Simulation summary

Crystal & Space group & Case & Theory & Atomic volume [A^3/atom] \\
\hline
Hf6CN5 & C2/m & -0.8% uniaxial strain along [100] & r²SCAN & 11.6 \\